First-principles data

Calculations on an Si atom inserted into amorphous Ta₃₆Si₁₄N₅₀ (relaxed from the largest voids, mean over sites) with r²SCAN (remark: this method missed its lab check; a learned potential made the glass; some hops don't start from their lowest state; the glass settled further at some sites; single hops understate the barrier to diffusion) yield a lowest barrier for a single hop of 1.20 eV and a saddle-point solution energy of the lowest-barrier hop vs. bulk Si of 1.91 eV.
With PBEsol on r2SCAN geometries, we obtain for Ni migration by the vacancy mechanism in TiB2 (P6/mmm) (on Ti's site, paired with a vacancy of Ti) (remark: the same calculation in r2SCAN missed its lab check; may not be converged with the cell's size; an upper bound) an activation energy of diffusion at a fixed vacancy concentration of 4.82 eV.
Calculations on a Ga atom (bonded to 4 O at 1.83 to 1.91 Å) in low-density non-crystalline InGaZnO₄ (mass density 4.75 g/cm³) (defect-free, quenched sample 7) with LAK on r2SCAN geometries (remark: such values missed their lab check; a learned potential made the glass) yield a C_Q(⁷¹Ga) of 18.0 MHz.
Calculations on the gas-phase reaction SiCl(NMe2)3 → Si(NMe2)3 + Cl with a collision-limit estimate on PBE0-D3(BJ) (remark: not checked against measurements) yield an upper bound on log10(k∞/s⁻¹) at 200 °C of -36.3, an upper bound on log10(k∞/s⁻¹) at 300 °C of -27.0 and an upper bound on log10(k∞/s⁻¹) at 400 °C of -20.4.
Calculations on the gas-phase reaction Ir(C5Me5)(cod) → Ir(C5Me5) + cod (cod: 1,5-cyclooctadiene) with PBE0-D3(BJ) (remark: not checked against measurements) yield a DH_298 (bond dissociation enthalpy) of 498.2 kJ/mol and a molar reaction entropy Δ_rS_m at 298 K and 1 bar of 241 J/(mol K).
With HSE06, we obtain for an As vacancy in zinc-blende GaAs (F4̄3m, #216) (net spin 1 μB at charge 0 and 0 μB at charge -1) (remark: one charge is never the lowest (negative U); such values missed their lab check) a reorganization energy in charge state 0, from the optimized geometry of charge state -1 of 0.43 eV and a reorganization energy in charge state -1, from the optimized geometry of charge state 0 of 0.70 eV.
Calculations on the reaction Hf(NMe2)4 → C8H23HfN4* + H* (by C-H scission; Hf(NMe2)4 = tetrakis(dimethylamido)hafnium) at a full inhibitor layer of ethanethiol (bound by EtSH → C2H5S* + ½ H2; 6.3 per nm²), less one molecule per cell, on bare Ru(0001) (1.57 nm² cell) with r2SCAN+rVV10 yield a C–H distance of the forming or breaking bond in the activated complex of 1.99 Å, a H–Ru distance of the forming or breaking bond in the activated complex of 1.72 Å and a C–Ru distance of the forming or breaking bond in the activated complex of 2.89 Å.
Calculations on V_O defect in the interface region of a-Al₂O₃ on a-In₃GaZn₂O₈ (2.4 Å into the amorphous In3GaZn2O8 from interface 2, total charge +2, reaction: H in the O vacancy + H on a nearby anion → the vacancy + H2) with r²SCAN (remark: one path at one site in one model; not checked against measurements) yield an Ea (forward) of 0.98 eV, an activation energy of the reverse reaction of 0.40 eV and an energy of reaction (final minus initial state) of 0.58 eV.
With PBE0-D3(BJ)//ωB97X-D3(BJ), we obtain for the gas-phase dissociative electron attachment e⁻ + pyrrole → C4H4N (SMILES C1=C[N]C=C1) + H⁻ (remark: not checked against measurements) a thermochemical threshold at 0 K of 3.40 eV.
Calculations on diamond-structure Ge (Fd-3m) in which Bi replaces 1.56% of the atoms (N_Bi = 6.8×10²⁰ cm⁻³) (periodic array of neutral dopants, at the undoped r2SCAN lattice, no spin-orbit coupling, conduction band edge taken at L) with HSE06 on r2SCAN geometries (remark: this method missed its lab check; the sampled k-points may miss some valleys) yield an optical band gap widening (undoped host, same electron concentration, jellium background) of 0.438 eV, an optical effective mass for the same electron doping modelled by a uniform neutralising background instead of dopants of 0.166 mₑ and an unscreened plasma energy ħω_p of the undoped host at the same electron density in jellium of 2.38 eV.
With RPBE, we obtain for a single Au adatom at an A step (with a square microfacet) of Cu(111) (remark: the same calculation in r2SCAN+rVV10 missed its lab check on metal adatoms) an adsorption energy at the base of the step, with respect to an isolated atom (negative means binding) of -2.867 eV.
Calculations on perovskite SrTiO3 with 1 Bi for Sr and 1 Li for Sr in 4 formula units (lowest arrangement found, stress-free, space group Pm, pseudocubic axes a ≤ b ≤ c) with LDA (remark: not checked against measurements; the cell is polar, so this may be a frozen ferroelectric's response; omits the quantum motion that keeps real SrTiO3 non-polar; includes local shifts around the defects) yield an ionic polarisation (point-charge model, formal valences) of 40.0 μC/cm².